DFT results

According to r2SCAN meta-GGA, CsTlF3 [Fm-3m] (remark: has imaginary modes) has a phonon ω_min (imaginary modes negative) of -56 1/cm and a highest phonon frequency ω_max of 442 1/cm.